A neutral N vacancy in Mo36N19 [Cm] (N-rich) was studied in DFT-r2SCAN, where its formation energy equals 0.37 eV.
Within DFT-r2SCAN, Ti24S25 [C2] (remark: the magnetic order is undecided) is found to have a magnetic moment of 0.04 μB/atom.
The (10-12) surface of magnesium nickel tantalum oxide Mg2Ni2Ta2O9 [P-3c1] was studied in DFT-r2SCAN, where its surface formation energy equals 1.22 J/m2.
The (010) surface of Hf7AsO16 [P1] was studied in DFT-r2SCAN, where its surface formation energy equals 1.25 J/m2.